First-principles data

compound  symmetry  case  functional  remark  result  experiment
Ta2MoZnGa  Pmc21  -  PBEsol  -  volume 15.6 Å³/atom  -
Bi₂CdCa₂  Cmc2₁, #36  -  r2SCAN  -  volume 31.5 Å³/atom  -
La₄H₁₁F  Cm, #8  -  PBEsol  -  volume 11.8 Å³/atom  -
RuSn₂HfBa₄O₁₂  R3̄m, #166  -  r2SCAN  doubtful  electron effective mass 4.56 m_e  -
Mg2V2O7  C2/m  -  HSE06  -  formation energy -2.63 eV/atom  Mg2V2O7 (triclinic, P-1): formation enthalpy -2835.9 kJ/mol, or -2.672 eV/atom (298 K)
GaVO₃ (010)  Cmcm, #63  12.1 Å film  HSE06  not the ground state  mean distance to the nearest neighbour 1.867 Å; distance between the film's outermost nuclei 10.30 Å; shortest distance between two atoms 1.823 Å  -
Co7ReFe8  Fd-3m  far pair  PBEsol  doubtful  interaction energy of the pair (negative for attraction) 0.221 eV  -
AlB₃N₄ (112̄0)  R3m, #160  5.4 Å film  WC  -  computed smallest direct gap 3.205 eV  -
WSi₂C₃  Imm2, #44  -  HSE06  -  density of states within about 0.2 eV of the Fermi level 0.237 states/eV per atom  -
Mo₃TiS₄Se₄  P3m1, #156  Cl on the S site (Cl_S) (site 1 of 4), 1 in 16  LDA  -  density of states within about 0.4 eV of the Fermi level 0.287 states/eV per atom  -
In4AlSb5  I-4m2  (100) surface, 9.1 Å film  LDA  -  electron affinity 4.06 eV  -
Y3Ge2  P4/mbm  (100) surface, 11.3 Å film  r2SCAN  -  work function 3.09 eV  -